r²SCAN ΔSCF on r²SCAN+rVV10 geometries predicts that a surface Hf atom (bonded to 5 O, and to Cl of the adsorbate; 0.9 Å below the adsorbate-free surface's top heavy atom) beside intact adsorbed Si2Cl6 on pristine (001) facet of m-HfO₂ (adsorbate coverage of 0.95 per nm²) (remark: its lab check passed, but had no case like this; the surface is metastable, as it has a lower form; at best metastable, as a reacted form is lower; less sure for a transition metal in a compound) has a XPS chemical shift of Hf 4f7/2 from the substrate component of 0.15 eV, a Hf 4f7/2 CLS in the initial-state approximation, relative to the substrate peak of 0.08 eV and a core-hole screening contribution to the Hf 4f7/2 BE shift relative to the substrate signal of 0.07 eV.

r²SCAN ΔSCF on r²SCAN+rVV10 geometries gives a C atom (bonded to 3 H and Si; one of 2 alike) of intact adsorbed SiMe2(NMe2)2 on clean (110)-oriented In₀.₅Ga₀.₅As surface (adsorbate coverage of 0.69 per nm²) (remark: not checked against measurements; the alloy is an ordered stand-in) a C 1s binding energy shift relative to C bonded to 3 H and one Si in gas-phase SiMe2(NMe2)2 of -0.14 eV, an initial-state shift ΔE_init(C 1s) relative to C bonded to 3 H and Si in a free SiMe2(NMe2)2 molecule of 1.14 eV and a C 1s final-state shift referenced to C bonded to 3 H and Si in the free Me2Si(NMe2)2 molecule of -1.28 eV.

hybrid DFT (HSE06) gives Se on O's site in PbZrO3 (space group Pbam) (on the 4f site with 2 Zr neighbours at a mean 2.05 Å) (remark: a charge may not be stable; a lower state may be missing; a further charge may be stable) a minimum stable charge q_min of -4 e.

PBEsol on rescaled r²SCAN geometries gives an additional F atom in a-Ti₄₇N₃₃O₂₀ (mean over sampled cells, zero-point vibrations neglected) (remark: not checked against measurements; a site's energy may be too low, if the glass itself settled; a most stable site has a host atom moved to another place, and a lower one may have been missed; the glass itself settled at a site, which makes this unsure; the glass itself settled at a saddle, which makes this unsure; a cell of the glass isn't fully settled; the settled glass's own saddles weren't calculated, which makes the barrier unsure; for H in metallic glasses such barriers are mostly above the measured ones; a learned potential made the glass) an activation energy for diffusion Q_d of 2.76 eV.

ωB97M-V/C-PCM//B3LYP-D4 gives HF attack with Si–N bond breaking at the Si(OH)₂-NH site of a Si(OH)₂NH(SiH₂NH) ring cluster representing silicon nitride in aqueous medium (with 3 extra water molecules treated explicitly, 1 mol L⁻¹ etchant, direct pathway involving no adduct) (remark: this method missed its lab check; the change with temperature is unreliable; ωB97M-V's Si-N barriers are far below those from measured etch rates) a log10 of the Eyring rate constant per bond (s⁻¹) at 80 °C and 1 M etchant of 7.5.

a collision-limit estimate on ωB97M(2)//PBE0-D3(BJ) predicts that the gas-phase reaction ZrCl3(OPh) → ZrCl3 + OPh (remark: not checked against measurements) has a log10 of an upper bound on the high-pressure rate constant in s⁻¹ at 200 °C of -27.0, a log10 of an upper bound on the high-pressure rate constant in s⁻¹ at 300 °C of -19.0 and a log10 of an upper bound on the high-pressure rate constant in s⁻¹ at 400 °C of -13.3.

r²SCAN on r²SCAN+rVV10 geometries gives a surface Rh atom (bonded to 9 Rh, and to Mo of the adsorbate; 0.1 Å above the adsorbate-free surface's top heavy atom) beside reacted MoOCl4 (split into Cl2MoO (on Rh) and 2 × Cl (on Rh)) on bare Rh(111) (coverage 1.01 per nm²) (remark: other products may be lower) a ground-state q_Bader(Rh) of -0.19 e and a Bader charge on Rh in the core-hole state, including the charge of the hole of -0.29 e.

DFT (r2SCAN) gives an O atom (bonded to 3 Ga; 2.78 Å from the defect) at an O vacancy holding one H (charge -1; as H on metal; the missing O was bonded to 1 In and 2 Ga; nearest metals Ga at 1.7 Å, In at 1.8 Å, Ga at 2.2 Å, Ga at 3.2 Å and Ga at 3.3 Å) in a-InGaO (In:Ga = 1:5) (remark: such values missed their lab check; a learned potential made the glass; metals trap two of the electrons, and in HSE06 such forms are almost never as stable as charge +1) a ¹⁷O quadrupole coupling constant (C_Q) of 4.39 MHz and a η_Q of 0.39.

HSE06 (partly with r²SCAN force constants) + T-matrix and Boltzmann transport gives a Sb_Zn center in ZnO (zinc(II) oxide) (q = +2, S = 1/2, n_def = 1 × 10²⁰ cm⁻³, no scattering by free electrons or holes) (remark: the same calculation in r2SCAN missed its lab check on dopants that give free carriers; the defect's scattering is probably a little low; leaves out scattering by the defect's spin or reorientation; the longest shear waves are probably too slow) a mean defect-induced phonon scattering rate at 0.5 THz of 2.3 ns⁻¹ and a mean defect-induced phonon scattering rate at 1 THz of 71 ns⁻¹.

PBEsol on rescaled r²SCAN geometries predicts that F trapped at a vacancy of V in VSi2 (space group P6222) (remark: not checked against measurements) has a log10 of the vacancy-to-host-atom ratio at which half of the fluorine is trapped at 100 °C of -38.2, a log10 of the vacancy-to-host-atom ratio at which half of the fluorine is trapped at 400 °C of -21.6 and a log10 of the vacancy-to-host-atom ratio at which half of the fluorine is trapped at 800 °C of -13.9.

rev-vdW-DF2 predicts that the reaction CHCH2NH2* → CCH2NH2* + H* on Co/Si-terminated CoSi2(110) (remark: this method missed its lab check; a much lower path may exist) has an activation energy from the adsorbed reactant of 1.45 eV.

binary-encounter-Bethe (BEB) theory on G0W0 levels//ωB97X-D3(BJ) gives gaseous BeI (name: beryllium monoiodide) (remark: not checked against measurements) a 70 eV total electron ionisation (EI) cross-section of 7.63 Å², a 100 eV total electron ionisation (EI) cross-section of 6.86 Å², a 200 eV total electron ionisation (EI) cross-section of 4.87 Å², a 500 eV total electron ionisation (EI) cross-section of 2.63 Å² and a 1000 eV total electron ionisation (EI) cross-section of 1.55 Å².

hybrid DFT (HSE06) gives a single titanium atom adsorbed on a suspended TiS₃ monolayer (remark: the same atoms are lower as another defect; such sites, shapes and spins missed their lab check) a spin magnetic moment per supercell, charge state +2 of 0.0 μB and a spin magnetic moment per supercell, charge state +1 of 1 μB.

DLPNO-CCSD(T)/CBS//B3LYP-D4 plus ωB97M-V/SMD solvation with no outer waters gives the equilibrium [RhCl₃(H₂O)₃](aq) + Cl⁻(aq) ⇌ [RhCl₄(H₂O)₂]⁻(aq) + H₂O (remark: the same calculation in ωB97M-V/SMD missed its lab check; the method's mean absolute error on like measurements is 9.5 log units) a log K for binding at 25 °C of 9.5.

HSE06 on r²SCAN geometries gives an O atom (bonded to 3 Ga; 3.52 Å from the defect) at interstitial H (charge -1; as a hydroxyl; nearest metals Ga at 2.4 Å, Zn at 2.5 Å, Zn at 2.5 Å, Ga at 2.8 Å and Ga at 3.0 Å) in a-GaZnO (Ga:Zn = 1:1) (remark: such values missed their lab check; a learned potential made the glass; metals trap two of the electrons) a ¹⁷O quadrupole coupling constant (C_Q) of 6.16 MHz.

TASK on r²SCAN geometries gives InAs:Sn (F-43m, [Sn] = 1.1×10²¹ cm⁻³, 6.25% of the As sublattice) (periodically repeated neutral impurity, at the pure host's r2SCAN+rVV10 lattice constants, SOC not included) (remark: the same calculation in HSE06 missed its lab check) a Burstein–Moss shift of the undoped host at the same hole concentration in the rigid-band approximation of 0.574 eV, an optical mass m_opt of the pristine host in the rigid-band approximation (RBA) at equivalent hole doping of 0.484 m₀ and an unscreened plasma frequency ħω_p (rigid-band model of the undoped host, same hole density) of 1.78 eV.

PW6B95-D3(BJ)//ωB97X-D3(BJ) predicts that the gas-phase abstraction Pt(MeCp)(CH3)3 + CF3 → Pt(MeCp)(CH2)(CH3)2 + CHF3 (remark: the same calculation in ωB97M-V missed its lab check on activation energies) has an enthalpic barrier at 298 K from infinitely separated reactants along the doublet reaction path of 13.4 kJ mol⁻¹.

PBEsol ΔSCF on r²SCAN+rVV10 geometries gives an N atom (in C8H19MoN2S; bonded to C and Mo; one of 2 alike) of the adsorbed product of the step O-Mo(NtBu)2(NMe2)* + H2S → O-Mo(NtBu)2(SH)* + HNMe2 (earlier: Mo(NtBu)2(NMe2)2 binds at O-H and loses NMe2 as HNMe2) on (101)-oriented α-cristobalite SiO₂ with a single-silanol surface concentration of 4.9 × 10¹⁴ cm⁻² (adsorbate coverage of 0.61 per nm²) (remark: not checked against measurements; the product may have lower forms) a core-level N 1s binding-energy shift (relative to N bonded to C and Mo in gaseous Mo(NtBu)2(NMe2)2) of 0.84 eV.

r²SCAN ΔSCF on HSE06 geometries gives a Si atom (bonded to 3 N at 1.70 to 1.77 Å and 1 Se at 2.30 Å; bonded to the added Se; 2.1 Å into the amorphous Si3N4 from the interface at the metal face (0001) of Al0.25Ga0.75N) at an N dangling bond (backed by two Si and one Al) with Se in place of the N (charge +2; 1.4 Å into the amorphous Si3N4 from the interface at the metal face (0001) of Al0.25Ga0.75N) in a stack of Si3N4 on the polar faces of Al0.25Ga0.75N (remark: atoms' shifts narrowly missed their lab check; one small model of the interface; includes a wider rearrangement of the stack; its carriers may lie in a trap of the stack's own; a bond of the stack has broken; the frozen core made Si's shifts 12% too large in test molecules) a ΔE_B(Si 2p) relative to the same atom in the defect-free system of 0.33 eV.

PBEsol ΔSCF on r²SCAN+rVV10 geometries gives an N atom (bonded to 3 C and Al) of intact adsorbed AlH3(NMe3) on hydroxylated α-Al2O3(0001), with 15.3 bridging OH per nm² (coverage 0.73 per nm²) (remark: not checked against measurements) a core-level N 1s binding-energy shift (relative to N bonded to 3 C and Al in gaseous AlH3(NMe3)) of -1.64 eV.

r²SCAN+rVV10//rev-vdW-DF2 gives the reaction Ti(N(CH3)2)4* → Ti(CH3NCH2)(N(CH3)2)3* + H* on Si-terminated C54-TiSi2(111) precovered with 8.8 Cl per nm² (A = 1.82 nm²) (remark: the same calculation in rev-vdW-DF2 missed its lab check on clean surfaces' barriers; the layer has a lower arrangement that the search missed; the surface itself rearranges; the layer rearranges into a higher form than its reference, and a lower one may exist; may include a further rebuilding of the surface) a transition-state level on the energy profile, with the gas-phase reactant as zero of 0.58 eV.

LAK on r²SCAN geometries predicts that an O atom (bonded to 4 In; 3.62 Å from the defect) at an O vacancy holding one H (charge +1; as H on metal; the missing O was bonded to 3 In and 1 Ga; nearest metals Ga at 1.9 Å, In at 2.3 Å, In at 2.5 Å, In at 2.8 Å and In at 3.5 Å) in non-crystalline In–Ga–Zn oxide with [In]:[Ga]:[Zn] = 10:1:1 (remark: such values missed their lab check; a learned potential made the glass) has a ¹⁷O quadrupole coupling constant (C_Q) of 3.08 MHz.

DFT (r2SCAN) predicts that an O atom (bonded to 2 In and 1 Zn; 2.88 Å from the defect) at an O vacancy holding two H (charge 0; as two H on metals; the missing O was bonded to 4 In; nearest metals In at 2.1 Å, In at 2.2 Å, In at 2.3 Å, In at 2.4 Å and Ga at 3.2 Å) in amorphous In-Ga-Zn oxide (In:Ga:Zn = 4:1:1) (remark: such values missed their lab check; a learned potential made the glass) has a ¹⁷O quadrupole coupling constant (C_Q) of 3.98 MHz and a η_Q of 0.21.

rev-vdW-DF2 gives the dissociation of adsorbed N₂H₄ into adsorbed NH₂NH and H on CH₂CHCH₂-precovered Mo(321) (2.7 CH₂CHCH₂ per nm²) (A = 1.11 nm²) a N-H separation at the saddle point for the dissociating bond of 1.30 Å, an imaginary frequency of the transition state (magnitude, rigid slab) of 1120 cm⁻¹, a net atomic Bader charges summed over the adsorbate in the transition state of -0.36 e and an E_ZPE(TS) − E_ZPE(IS) of -0.18 eV.

rev-vdW-DF2 predicts that an adlayer of CuCp on Al/Cu-terminated θ-CuAl2(101) (A = 1.41 nm²) (remark: at best metastable in rev-vdW-DF2; lies above a mixture of thinner and denser layers in rev-vdW-DF2) has a work function at a coverage of 2.1 per nm² of 4.12 eV and a q_Bader per adsorbate (average, 2.1 nm⁻²) of -1.34 e.

rev-vdW-DF2 gives the band of the antisymmetric Si-Cl stretch of Cl bonded to Si (2 modes per cell) at the reacting site after the step O-Si(SiCl3)Cl2* + H2O → O-Si(SiCl3)Cl(OH)* + HCl (earlier: Si2Cl6 binds at O-H and loses Cl as HCl; SiCl3 = trichlorosilyl) on amorphous InGaZnO₄ surface carrying 6.9 × 10¹⁴ OH/cm² (simulation cell of 1.2 nm²) (remark: such values missed their lab check in r2SCAN+rVV10; one small patch, and a learned potential made the glass; the product may have lower forms) an intensity-weighted mean harmonic frequency of 555 cm⁻¹.

ωB97M-V/SMD//B3LYP-D4 gives the Hf–N hydrolysis step in wet etching of surface-oxidized hafnium nitride by pure water (Hf(OH)₃-NHHf(OH)₃ cluster) (3 extra explicit H2O, pure water, hydrolysis reaction) (remark: this method missed its lab check; the metal has fewer neighbors than in many solids, so may react far more easily than its film; the metal may hold too few waters; ωB97M-V's barriers on metals are below measured ones; forms with a further bridge, which can be much lower, were left out) an effective activation Gibbs energy at 25 °C (maximum rise above the lowest preceding minimum, reactants included) of 68.6 kJ mol⁻¹ and a log10 of the Eyring rate constant per bond (s⁻¹) in pure water at 25 °C of 0.8.

DFT (r2SCAN) gives oxygen interstitial near the heterointerface of an amorphous HfO₂ film on amorphous In₃GaZn₂O₈ (on the amorphous HfO₂ side of interface 1 at 5.1 Å, 3 Hf + 1 O neighbours in the +2 state and 3 Hf in the -2 state, Fermi level at the valence-band maximum of amorphous In₃GaZn₂O₈, isolated O₂ molecules as reservoir) (remark: one site in one model; includes a wider rearrangement of the stack; the defect moves or rebonds away from this site; not checked against measurements) a formation energy, charge state -2 of 1.04 eV.

hybrid DFT (HSE06) predicts that a Cu_Ti center in anatase titania (space group I4₁/amd) (overall spin moment 4 μB when the defect charge is +1, 3 μB when it is 0) (remark: the same atoms are lower as another defect; the host also self-traps holes; from an extrapolated curve; such barriers missed their lab check, and real ones can be far lower) has a classical barrier to hole trapping by the defect in charge state 0, from configuration-coordinate curves of 0.02 eV and a Marcus hole-capture barrier, q = 0 of 0.02 eV.

binary-encounter-Bethe (BEB) theory on G0W0 levels//ωB97X-D3(BJ) gives gaseous AlCl(AsH3) (name: (arsine)chloroaluminium) (remark: not checked against measurements) a 10 eV total electron ionisation (EI) cross-section of 0.447 Å², a 12 eV total electron ionisation (EI) cross-section of 1.35 Å², a 15 eV total electron ionisation (EI) cross-section of 3.58 Å², a 20 eV total electron ionisation (EI) cross-section of 6.99 Å², a 30 eV total electron ionisation (EI) cross-section of 10.8 Å² and a 50 eV total electron ionisation (EI) cross-section of 13.0 Å².

PBE0-D3(BJ)/SMD//B3LYP-D4 gives the aqueous cleavage of the Ga-O bond of GaCl2(H2O)-OGa(OH)2(H2O) (a cluster model of Ga2O3) by H3PO4 (3 further explicit waters, etchant at 1 mol/L, a path on which the metal first binds the new group) (remark: this method missed its lab check; a structure keeps a stray imaginary mode; the metal has fewer neighbors than in many solids, so may react far more easily than its film; the metal may hold too few waters; ωB97M-V's barriers on metals are below measured ones; forms with a further bridge, which can be much lower, were left out) an effective activation Gibbs energy at 25 °C (maximum rise above the lowest preceding minimum, reactants included) of 38.2 kJ mol⁻¹ and a log10 of the Eyring rate constant per bond (s⁻¹) at 25 °C and 1 M etchant of 6.1.

DD-r²SCAN gives a Sb_Y center in cubic yttrium(III) oxide (space group Ia3̄) (6-fold O-coordinated Y site, mean distance 2.28 Å, total magnetic moment 0 μB for q = 0 and 1 μB for q = -1, metastable configuration for q = -1) (remark: one charge is never the lowest (negative U)) an acceptor level (-1/0) above E_v of 5.59 eV and an acceptor level (-1/0) below E_c of 1.23 eV.